Calculated properties

- monoclinic HfO2 (P21/c), Cr on Hf's site, charge +1, spin 1/2, about C1 symmetry, nucleus: Hf with 7 O at 2.05 to 2.28 Å, 3.32 Å from the atom with the most spin: DD-PBE0 on HSE06 geometries (remark: hardly checked against measurements for such a metal; the isotropic part lacks core polarization) ¹⁷⁷Hf Fermi contact hyperfine interaction 13.2 MHz, ¹⁷⁷Hf anisotropic hyperfine parameter b (A∥ = a + 2b) 0.88 MHz